Computed values

According to ωB97M-V without VV10//ωB97X-D3(BJ), gaseous YCl2(OEt) (name: dichloro(ethoxo)yttrium) (remark: not checked against measurements) has a mean static electronic polarisability of 14.2 Å3.
At the ωB97M-V without VV10//ωB97X-D3(BJ) level, gaseous BMe2(NEt2) (name: (diethylamino)dimethylborane) (remark: not checked against measurements) shows a mean static electronic polarisability of 14.8 Å3.
According to ωB97M-V without VV10//ωB97X-D3(BJ), gaseous BCl2(NMe3) (name: dichloro(trimethylamine)boron) (remark: not checked against measurements) has a mean static electronic polarisability of 13.9 Å3.
According to ωB97M-V without VV10//ωB97X-D3(BJ), gaseous SiH3(CH2Ph) (name: (benzyl)silane) (remark: not checked against measurements) has a mean static electronic polarisability of 16.5 Å3.
According to ωB97M-V without VV10//ωB97X-D3(BJ), gaseous SnCp(OH) (name: (cyclopentadienyl)(hydroxo)tin) (remark: not checked against measurements) has a mean static electronic polarisability of 15.4 Å3.
At the ωB97M-V without VV10//ωB97X-D3(BJ) level, gaseous Rh(CO)(NO) (name: carbonyl(nitrosyl)rhodium) (remark: not checked against measurements) shows a mean static electronic polarisability of 10.0 Å3.
At the ωB97M-V without VV10//ωB97X-D3(BJ) level, gaseous FeH2 (name: iron dihydride) (remark: not checked against measurements) shows a mean static electronic polarisability of 5.07 Å3.
At the ωB97M-V without VV10//ωB97X-D3(BJ) level, gaseous ZrCl2 (name: zirconium dichloride) (remark: not checked against measurements) shows a mean static electronic polarisability of 13.9 Å3.
According to ωB97M-V without VV10//ωB97X-D3(BJ), gaseous WO(OMe) (name: methoxooxotungsten) (remark: not checked against measurements) has a mean static electronic polarisability of 9.82 Å3.
At the ωB97M-V without VV10//ωB97X-D3(BJ) level, gaseous Rh(acac)(cod) (name: (acetylacetonato)(1,5-cyclooctadiene)rhodium) (remark: not checked against measurements) shows a mean static electronic polarisability of 28.9 Å3.
At the ωB97M-V without VV10//ωB97X-D3(BJ) level, gaseous Ti(C5Me5) (name: (pentamethylcyclopentadienyl)titanium) (remark: not checked against measurements; a ground state's spin is unsure) shows a mean static electronic polarisability of 30.3 Å3.
At the ωB97M-V without VV10//ωB97X-D3(BJ) level, gaseous SbH2(NCO) (name: dihydrido(isocyanato)antimony) (remark: not checked against measurements) shows a mean static electronic polarisability of 9.51 Å3.
At the ωB97M-V without VV10//ωB97X-D3(BJ) level, gaseous HCl (name: hydrogen chloride) (remark: not checked against measurements) shows a mean static electronic polarisability of 2.62 Å3.
At the ωB97M-V without VV10//ωB97X-D3(BJ) level, gaseous RhF(NH2) (name: amidofluororhodium) (remark: not checked against measurements; a ground state's spin is unsure) shows a mean static electronic polarisability of 7.02 Å3.
According to ωB97M-V without VV10//ωB97X-D3(BJ), gaseous GeH3I (name: iodogermane) (remark: not checked against measurements) has a mean static electronic polarisability of 10.1 Å3.
At the ωB97M-V without VV10//ωB97X-D3(BJ) level, gaseous SiH2(OSiH3) (name: dihydrido(siloxo)silicon) (remark: not checked against measurements) shows a mean static electronic polarisability of 9.10 Å3.
At the ωB97M-V without VV10//ωB97X-D3(BJ) level, gaseous ScCp2 (name: bis(cyclopentadienyl)scandium) (remark: not checked against measurements) shows a mean static electronic polarisability of 20.4 Å3.
At the ωB97M-V without VV10//ωB97X-D3(BJ) level, gaseous IrH2Cl (name: chlorodihydridoiridium) (remark: not checked against measurements) shows a mean static electronic polarisability of 8.02 Å3.
According to ωB97M-V without VV10//ωB97X-D3(BJ), gaseous Pt(CO)3(PH3) (name: tricarbonyl(phosphine)platinum) (remark: not checked against measurements) has a mean static electronic polarisability of 16.6 Å3.
At the ωB97M-V without VV10//ωB97X-D3(BJ) level, gaseous Rh(Me-amd)2 (name: bis(N,N'-dimethylacetamidinato)rhodium) (remark: not checked against measurements) shows a mean static electronic polarisability of 26.4 Å3.
According to ωB97M-V without VV10//ωB97X-D3(BJ), gaseous AsS2 (name: arsenic disulfide) (remark: not checked against measurements) has a mean static electronic polarisability of 12.0 Å3.
According to ωB97M-V without VV10//ωB97X-D3(BJ), gaseous WO2Et2 (name: diethyldioxotungsten) (remark: not checked against measurements) has a mean static electronic polarisability of 14.2 Å3.
At the ωB97M-V without VV10//ωB97X-D3(BJ) level, gaseous P(vinyl)3 (name: trivinylphosphine) (remark: not checked against measurements) shows a mean static electronic polarisability of 15.6 Å3.
According to ωB97M-V without VV10//ωB97X-D3(BJ), gaseous IrCp(C2Me2) (name: (2-butyne)(cyclopentadienyl)iridium) (remark: not checked against measurements) has a mean static electronic polarisability of 20.5 Å3.